Calculated properties

Crystal	Space group	System	Theory	CBM effective mass [m0]
Cd$_2$Zn$_6$S$_6$TeSe	Pm, monoclinic	+1% biaxial strain in the (100) plane	DFT-LDA	0.11
CuBiOCl$_2$	Cmcm, orthorhombic	-	r²SCAN+D3(BJ)	0.43
AlIn2Ga3N6	Cm	-	WC	0.12
ordered Sc$_{0.8}$In$_{0.2}$N	C2/m, monoclinic	-	DFT (PBEsol)	0.41
BaFBr	P4/nmm	on the lattice of BaFCl	PBEsol+D3	0.50
InAl$_2$Sb$_2$As	P3m1, trigonal	-	revPBE+D3(BJ)	0.06
ordered WSe$_{1.5}$S$_{0.5}$	-	ultrathin sheet, +4.8% biaxial strain in its plane	GFN1-xTB (tight binding)	0.40
ordered CuI$_{0.25}$Cl$_{0.75}$	P-43m, cubic	-2% biaxial strain in the (111) plane	GFN1-xTB (tight binding)	0.33
KAlHf$_2$O$_6$	Amm2, orthorhombic	-	DFT (PBE)	0.50
Ga$_5$P$_2$As$_2$Sb	Cm, monoclinic	-4.5% biaxial strain in the (001) plane, other dimensions held	DFT (PBEsol)	0.34
PbGe$_2$SiS$_5$	Cm, monoclinic	-	DFT (PBE)	0.53
BaCu$_2$O$_2$	I4$_1$/amd, tetragonal	-1.5% biaxial strain in the (100) plane	PW91	0.35